DFT results

β-silicon nitride in P63/m, antisite nitrogen on the silicon sublattice, in its lowest form at each charge by r2SCAN meta-GGA (remark: not checked against measurements) → lowest principal value of the elastic dipole tensor for q = -1, E_F = E_VBM (positive = expansive) -7.1 eV, intermediate principal component of the defect elastic dipole in charge state -1, Fermi energy at the valence-band maximum, positive for a defect that expands the host 6.3 eV, largest principal value of the elastic dipole tensor in charge state -1 with the Fermi level at the VBM (positive for lattice expansion) 7.5 eV
single Rh adatom at an A-type step on Rh(111) with Al in every other edge site by transition-state theory on RPBE with PBEsol's prefactor (remark: the same calculation in r2SCAN+rVV10 missed its lab check on barriers; the added element's arrangement is assumed; the prefactor is assumed, and may be tenfold off) → exchange rate per path for step descent at 25 °C 2.9e+06 s⁻¹, exchange rate per path for step descent at 100 °C 4.3e+07 s⁻¹, exchange rate per path for step descent at 250 °C 9.4e+08 s⁻¹, exchange rate per path for step descent at 400 °C 5.2e+09 s⁻¹